Simulation summary

Compound & Space group & Case & Functional & Ionization energy [eV] \\
\hline
Zn5Te4S & Imm2 & (010) surface, ending in Te over Zn and Zn, from the bulk band edges & hybrid DFT (HSE06) & 5.5 \\